When Ge4 Mo8 Sc9 Si12 Ti3 (No. 6) is calculated with r2SCAN, the heat of formation is -0.7 eV atom⁻¹. We ran r2SCAN on the lithium niobium oxide Li4NbO4 (No. 87) and found that its heat of formation is -2.3 eV atom⁻¹. We ran r2SCAN+rVV10 on the yttrium bismuth oxide Y6Bi2O7 (No. 115) and found that its heat of formation is -3.2 eV atom⁻¹. In the lab, Ca3V2O8 (R3c) shows a formation enthalpy of -3777.9 kJ/mol (298 K). When Ca3V2O8 (C2/c) is calculated with HSE06, the heat of formation is -2.9 eV atom⁻¹. We ran HSE06+D3 on B6 H11 N5 O7 (No. 4) and found that its heat of formation is -1.3 eV atom⁻¹. Measurements on HfO2 (phase not stated) find a formation enthalpy of -1120 kJ/mol (298 K). We ran r2SCAN on hafnia (HfO2) (No. 61) and found that its heat of formation is -3.8 eV atom⁻¹. When the bismuth scandium chloride BiScCl6 (No. 163) is calculated with r2SCAN, the heat of formation is -1.8 eV atom⁻¹. We ran r2SCAN on TlBi (P21/m) and found that its heat of formation is 0.0 eV atom⁻¹. We ran r2SCAN on C3 N1 Ta6 (No. 148) and found that its heat of formation is -0.8 eV atom⁻¹. When the lanthanum magnesium oxide La3MgO (No. 221) is calculated with r2SCAN+rVV10, the heat of formation is -1.3 eV atom⁻¹. When In2 Li2 S3 Te1 (No. 5) is calculated with r2SCAN+rVV10, the heat of formation is -1.0 eV atom⁻¹. We ran HSE06 on N2 O3 Zr3 (No. 63) and found that its heat of formation is -2.8 eV atom⁻¹. We ran r2SCAN+rVV10 on Sc2TcNi intermetallic (No. 225) and found that its heat of formation is -0.3 eV atom⁻¹. As measured, Ag2O (phase not stated) has a formation enthalpy of -31 kJ/mol (from decomposition to the elements). When hexagonal Ag2O (P-3m1) is calculated with r2SCAN+rVV10, the heat of formation is -0.1 eV atom⁻¹. We ran r2SCAN on the gallium germanide Ga8Ge (No. 69) and found that its heat of formation is 0.1 eV atom⁻¹. We ran r2SCAN on B3 Be1 N2 Zr4 (No. 160) and found that its heat of formation is -1.3 eV atom⁻¹. When the scandium copper silicide Sc2Cu2Si3 (No. 63) is calculated with r2SCAN, the heat of formation is -0.6 eV atom⁻¹. We ran r2SCAN on the scandium titanium molybdenum carbide ScTi3Mo2C6 (No. 166) and found that its heat of formation is -0.7 eV atom⁻¹. When HgTaS2 (P63/mmc) is calculated with rev-vdW-DF2, the heat of formation is -0.8 eV atom⁻¹. We ran r2SCAN+U on Cu5O2(PO4)2 (P-1) and found that its heat of formation is -1.5 eV atom⁻¹. When lutetium tritelluride (LuTe3) (No. 63) is calculated with rev-vdW-DF2, the heat of formation is -0.8 eV atom⁻¹. When the zirconium telluride Zr5Te4 (No. 87) is calculated with r2SCAN, the heat of formation is -1.0 eV atom⁻¹. When K1 N3 O10 Ti1 (No. 4) is calculated with r2SCAN+rVV10, the heat of formation is -1.2 eV atom⁻¹. When the barium calcium molybdenum oxide Ba2CaMoO6 (No. 87) is calculated with r2SCAN+U, the heat of formation is -2.9 eV atom⁻¹. When Ge1 Mg1 O4 Zn1 (No. 91) is calculated with HSE06, the heat of formation is -2.1 eV atom⁻¹. We ran HSE06 on GaHfNbO6 (P42nm) and found that its heat of formation is -2.8 eV atom⁻¹. We ran PBEsol on La2YMg2 intermetallic (No. 139) and found that its heat of formation is -0.1 eV atom⁻¹. We ran HSE06 on ordered In0.25Al0.75As (No. 121) and found that its heat of formation is -0.5 eV atom⁻¹. When the scandium tungsten carbide ScWC2 (No. 166) is calculated with r2SCAN, the heat of formation is -0.5 eV atom⁻¹. Experimentally, Li3N (P6/mmm) has a formation enthalpy of -164 kJ/mol. We ran r2SCAN on β-lithium nitride and found that its heat of formation is -0.4 eV atom⁻¹. We ran r2SCAN+rVV10 on La4O4(O2)3 (C2/m) and found that its heat of formation is -2.7 eV atom⁻¹. When Cd1 Ga30 P30 S1 (No. 146) is calculated with r2SCANh, the heat of formation is -0.5 eV atom⁻¹.